With r²SCAN, we obtain for Cu2Te3 (Pmma, no. 51) a net moment of 0.00 μB/atom.
Calculations on BaTiF6 (R-3m, no. 166) with r²SCAN+U+rVV10 yield a net moment of 0.00 μB/atom.
Calculations on ordered Cd0.125Zn0.875O (P3m1, no. 156) with HSE06 yield a net moment of 0.00 μB/atom.
With r²SCAN, we obtain for Nd2Co5B4 (Fmmm, no. 69) (remark: 4f moments left out) a net moment of 0.06 μB/atom.